First-principles data

With r²SCAN, we obtain for the (10-11) surface plane of MgNi2In4 intermetallic (space group #166) (7.4 Å thick film) a work function of 4.10 eV. With r²SCAN, we obtain for a Sb-for-Se substitution (site 2 of 6) in BiAs3Se6 (space group #11) (substitution level 1/24) a ΔE_sub of 1.21 eV. With PBEsol+DMFT, we obtain for Pd3Pb intermetallic (space group #166) a largest long-lived d-shell local moment in the paramagnetic state of 0.000 μB, a maximum instantaneous local moment of a d shell of 0.663 μB and a quasiparticle mass renormalization of 1.033. With LDA, we obtain for the (10-11) surface plane of Co3Ni2 intermetallic (space group #166) (6.3 Å thick film) a work function of 4.75 eV. Calculations on Zn2Cd3HgS4Se2 (space group #1) with sX-LDA yield a computed band-gap energy of 1.45 eV. Calculations on the (110) surface plane of La2AgP2O (space group #12) (8.0 Å thick film) with HISS+SOC yield a computed band-gap energy of 1.42 eV. Calculations on a Nb-for-Ca substitution in brownmillerite Ca2Al2O5 (substitution level 1/8) with DD-r²SCANH yield a computed E_gap (HOMO-LUMO) of 3.604 eV, a total spin moment per cell of 3 μB and a largest single-site spin moment (m_max) of 2.157 μB. Calculations on La substituting for Sc in Sc4C3 (space group I-43d) (1 in 16) with M06-SX yield a computed largest gap near E_F of 1.282 eV and a computed E_gap (HOMO-LUMO) of 1.282 eV. Calculations on ordered Hf0.5Zr0.5Sn3S8 (space group #8) with r²SCAN+D3(BJ) yield a formation energy from the elements of -0.90 eV/atom. With HSE06, we obtain for Pd2MgAl intermetallic (space group #123) an average DOS within approximately ±0.4 eV of the Fermi level of 0.302 states/eV per atom. With rSCAN, we obtain for a neutral Al-on-Hf antisite in HfCoAl5 intermetallic (space group #123) (28-atom supercell, referenced to the pure elements) (remark: doubtful: it includes the strain energy of another functional's geometry) a formation energy of 2.46 eV. Calculations on the (001) surface of Sc4In2O (space group I4/mmm) (22.6 Å film) with r²SCAN yield a work function of 3.58 eV.